First-principles data

We ran r²SCAN+rVV10 on rescaled PBEsol geometries on the Ru solute atom at the (111) surface of Cu (copper) (Fm-3m) (unreconstructed vicinal (557), A-type steps, 12.4 Å terraces, Ru substituting for a step-edge Cu atom, one per 7.6 Å of step length) and found that its magnetic moment of Ru is 1.6 μB.